DFT results

Crystal & Symmetry & System & Method & Remark & Electron effective mass [mₑ] \\
\hline
ordered GaP0.5As0.5 & Cm, #8 & biaxially strained by -1% in the (100) plane & r²SCAN & doubtful & 0.18 \\
SrSnBr4 & P4/nmm, #129 & 3 GPa & r2SCAN+rVV10 & - & 0.49 \\
Sr2ZrPbO6 & P4/mmm, #123 & - & PBE & - & 0.32 \\
Ba2CaTi3O9 & P4/mmm, #123 & - & LDA & - & 0.56 \\
KLiTa2O6 & R3m & - & LDA & - & 1.34 \\
GaAlAs2 & P3m1 & +2.4% biaxial strain in the (0001) plane & PBEsol & - & 0.09 \\
ScAlO3 & Cm, #8 & - & SCAN & - & 0.88 \\
HfGeSi2O8 & C2, #5 & - & r²SCAN & - & 0.58 \\
TaNb2PO10 & P4mm, #99 & at the lattice parameters of TaNb2VO10 & PBEsol & - & 0.39 \\
ordered Ge1.5SnSi0.5N4 & Pm, #6 & - & PBEsol+D3(BJ) & - & 0.24 \\
Sn3GeO8 & Immm & - & TPSS & - & 0.19 \\
Ge2COS & Cc, #9 & biaxially strained by -1.5% in the (001) plane & MS2 & - & 0.36 \\
ZrSiO4 & F-43m, #216 & - & r²SCAN & - & 0.67 \\
KLaTi2O6 & Fm-3m, #225 & - & LDA+U & - & 0.61 \\
In4Ga4SSe7 & P3m1 & - & r2SCAN+D3(BJ) & - & 0.16 \\
ordered GeS0.5Se1.5 & C2, #5 & biaxially strained by +1.2% in the (001) plane & r²SCAN & - & 0.89 \\
WMo3S6Se2 & Cm & at 4 GPa & r2SCAN+rVV10 & doubtful & 0.52 \\
ScPb2TaO6 & Pmm2, #25 & - & optB88-vdW & - & 0.33 \\
Ba2ZrPbO6 & Fm-3m & -1% biaxial strain in the (001) plane & PBE & doubtful & 0.37 \\
ordered AlTe0.5Se0.5 & R3m, #160 & - & PBE+D3(BJ) & - & 0.35 \\
β-NaFeO2-type LiInSe2 & - & -3% (010) biaxial strain, out-of-plane dimension fixed & PBEsol+D3 & - & 0.21 \\
Ti2N2O & Cmc21, #36 & at the lattice parameters of Ge2N2O & PBEsol & doubtful & 1.13 \\
ordered InTe0.5Se0.5 & P3m1, #156 & - & r2SCAN+D3(BJ) & - & 0.10 \\
PAsO4 & Pnma, #62 & biaxially strained by -1% in the (100) plane & GLLB-SC & - & 1.27 \\
Ga3AlO6 & R3 & +1.5% biaxial strain in the (0001) plane & PBE & - & 0.25 \\
Mg5ZnTe6 & P31m, #157 & - & r²SCAN & - & 0.20 \\
ordered Ge1.5Si1.5N4 & R3, #146 & -0.5% strain applied along the [0001] axis & PBE & - & 0.34 \\
MgZn3O4 & P3m1 & -1.5% biaxial strain in the (0001) plane & PBE+D4 & - & 0.20 \\
Na2Si2Se5 & Cmcm, #63 & biaxially strained by -1.5% in the (100) plane & PBEsol & doubtful & 0.70 \\
InGaO3 & R32, #155 & biaxially strained by -0.75% in the (0001) plane & PBE & - & 0.17 \\
H-LaBO3 & P21/m, #11 & -2% strain applied along the [001] axis & PBE+D3 & - & 2.86 \\
SnS2 & I-42d, #122 & - & AM05 & - & 0.31 \\